Calculated properties

## amorphous InGaZnO4 of low density (5.53 g/cm³), Zn atom (bonded to 4 O; 3.50 Å from the defect) at an O vacancy holding one H (charge +1; as H on metal; the missing O was bonded to 1 In, 1 Ga and 1 Zn; nearest metals Zn at 1.9 Å, In at 2.1 Å, Ga at 2.7 Å, Zn at 3.4 Å and Zn at 3.4 Å)
HSE06 on r2SCAN geometries results
remark: such values missed their lab check; a learned potential made the glass; includes a lasting rearrangement of the glass
⁶⁷Zn NQCC (C_Q): 31.4 MHz